r²SCAN+rVV10 with HSE06 band edges run on t-ZrO2(001) deposited on NaHF2(01-12) finished: hole barrier from ZrO2 into NaHF2 = 3.39 eV, electron barrier from NaHF2 into ZrO2 = -0.334 eV
r²SCAN+rVV10 with HSE06 band edges run on C2/m MgV2O6(001) on P-3m1 La2O3(0001) finished: hole barrier from MgV2O6 into La2O3 = -0.549 eV, electron barrier from La2O3 into MgV2O6 = -1.84 eV
r²SCAN+rVV10 with HSE06 band edges run on SnO2(100) deposited on Cu3NbSe4(110) finished: hole barrier from SnO2 into Cu3NbSe4 = -2.63 eV, electron barrier from Cu3NbSe4 into SnO2 = -1.93 eV
r²SCAN+rVV10 with HSE06 band edges run on t-ZrO2(100) deposited on Ca5P3O12F(11-20) finished: hole barrier from ZrO2 into Ca5P3O12F = 0.0888 eV, electron barrier from Ca5P3O12F into ZrO2 = -1.76 eV